{"compound": "ZrLi₂Rb₂S₄", "space_group": "C222", "system": "ordered, space group C222, 50% unlike pairs", "method": "mBEEF", "remark": "doubtful: it includes the strain energy of another functional's geometry", "energy relative to the C222 order with 100% unlike pairs [meV/atom]": -0.736}
{"compound": "In₂SnSe₂Te₂", "space_group": "I-4m2", "method": "DFT-PBEsol", "formation energy [eV/atom]": -0.2}
{"compound": "AgLaO₃", "space_group": "Pm-3m", "method": "DFT-PBEsol", "formation energy [eV/atom]": -1.6}
{"compound": "CrCa₃N₃", "space_group": "Cmcm", "system": "lattice parameters set to Ca₃TiN₃ values", "method": "DFT-PBEsol", "density of states within about 0.4 eV of the Fermi level [states/eV per atom]": 0.451, "spin polarisation near the Fermi level [%]": 33.41, "largest spin moment on one atom [μB]": 0.600}